GGA-PBEsol predicts that monoclinic BeCd₂Te₃ in Cc, monoclinic has an enthalpy of formation of -0.35 eV/atom. rSCAN gives rhombohedral In₂PbBr₆ in R3, rhombohedral (remark: doubtful: it includes the strain energy of another functional's geometry) an enthalpy of formation of -1.04 eV/atom.